Simulation summary

| Formula | Symmetry | Functional | Result |
|---|---|---|---|
| Ca2Rh2Bi | C2/c | r2SCAN | ε_2^inter(3 eV) 9.0; ε_2^inter(5 eV) 5.9 |
| NaTc2Br8 | P-1 | r2SCAN+rVV10 | electron mass 14° off the a-axis 2.7 m0; electron m* at 6° relative to [011] 7.6 m0 |